[optB88-vdW] ordered Hf0.5Ti0.5Si in Pmc2_1, (010) facet, 5.1 Å film: N(E) within ~0.2 eV of E_F = 1.136 states/eV per atom
[PBEsol] YSc2N3 in P-3m1, (10-10) facet, 8.5 Å film: N(E) within ~0.2 eV of E_F = 0.356 states/eV per atom
[PBE] rock salt indium nitride (remark: doubtful): N(E) within ~0.2 eV of E_F = 0.027 states/eV per atom
[PBEsol] WC-type vanadium nitride, (11-20) facet, 8.2 Å film: N(E) within ~0.2 eV of E_F = 0.655 states/eV per atom
[revPBE] zinc blende indium bismuthide (remark: doubtful): N(E) within ~0.2 eV of E_F = 0.077 states/eV per atom
[PW91] Nb (niobium), (001) film, about 10 Å thick, with Ti for the outermost Nb: N(E) within ~0.2 eV of E_F = 1.272 states/eV per atom
[r²SCAN] WGe in P2_13, (001) facet, 5.0 Å film: N(E) within ~0.2 eV of E_F = 0.410 states/eV per atom
[PW91] HfSeTe in P3m1, sheet, 2 layers: N(E) within ~0.2 eV of E_F = 0.214 states/eV per atom